formula	symmetry	functional	remark	E_f [eV/atom]
TiZnAl	Immm	PET-OMAD-S (machine-learned potential)	-	-0.30
Ca2AlTaO6	Fm-3m	DFT-PBEsol	-	-3.11
W2Ru3Ag3	Amm2	PET-OMAD-S (machine-learned potential)	-	0.41
BaSrCaF6	Imm2	AM05	doubtful: it includes the strain energy of another functional's geometry	-3.85